With r2SCAN, we obtain for a Mo<sub>Sc</sub> center in cubic Sc<sub>2</sub>O<sub>3</sub> (space group Ia-3) (on the 8a site with 6 O neighbours at a mean 2.12 Å) a QTAIM charge of the Mo atom with the defect in the +3 charge state of 2.92 e, a QTAIM charge of the Mo atom with the defect in the +2 charge state of 2.63 e, a QTAIM charge of the Mo atom with the defect in the +1 charge state of 2.30 e, a QTAIM charge of the Mo atom with the defect in the 0 charge state of 1.90 e and a QTAIM charge of the Mo atom with the defect in the -1 charge state of 1.55 e.

Calculations on a Mo<sub>i</sub> center in diamond-cubic Ge (space group Fd-3m) with r2SCAN yield a QTAIM charge of the Mo atom with the defect in the +1 charge state of 0.46 e.

Calculations on the added Mo atom (originally bonded to 4 Mo) carrying 3 hfac on (110) surface of molybdenum with one adatom (1.75 nm² cell) with r2SCAN+rVV10 (remark: a state may be metastable; crowded by its periodic images) yield a Bader charge of the Mo atom of 1.13 e, a total ligand charge from Bader analysis of -6.40 e, a displacement of the Mo atom toward the vacuum of 0.19 Å, a shortest bond length between the Mo atom and the surface of 2.52 Å and a number of bonds anchoring the molybdenum atom to the surface that remain of 2.

Calculations on a Mo<sub>Al</sub> center in monoclinic InAl<sub>7</sub>N<sub>8</sub> (space group Cm) (an ordered alloy, on the 4b site with 4 N neighbours at a mean 1.90 Å) with r2SCAN (remark: this charge state isn't settled) yield a QTAIM charge of the Mo atom with the defect in the 0 charge state of 1.49 e.

With r2SCAN, we obtain for interstitial Mo in FeSi-type RuSi (space group P213) (remark: may be far off, from a poor partition) a QTAIM charge of the Mo atom with the defect in the +3 charge state of 0.52 e and a QTAIM charge of the Mo atom with the defect in the +2 charge state of 0.50 e.

With r2SCAN, we obtain for a Mo<sub>Hf</sub> center in monoclinic HfO<sub>2</sub> a QTAIM charge of the Mo atom with the defect in the +2 charge state of 2.86 e, a QTAIM charge of the Mo atom with the defect in the +1 charge state of 2.60 e, a QTAIM charge of the Mo atom with the defect in the 0 charge state of 2.32 e, a QTAIM charge of the Mo atom with the defect in the -1 charge state of 1.94 e and a QTAIM charge of the Mo atom with the defect in the -4 charge state of 0.89 e.

With r2SCAN, we obtain for Mo on Ga's site in wurtzite GaN (space group P63mc) a QTAIM charge of the Mo atom with the defect in the +3 charge state of 2.30 e, a QTAIM charge of the Mo atom with the defect in the +2 charge state of 2.09 e and a QTAIM charge of the Mo atom with the defect in the +1 charge state of 1.85 e.

With r2SCAN+rVV10, we obtain for a Mo<sub>i</sub> center in Te-I (remark: this charge state isn't settled) a QTAIM charge of the Mo atom with the defect in the +1 charge state of 0.72 e and a QTAIM charge of the Mo atom with the defect in the 0 charge state of 0.63 e.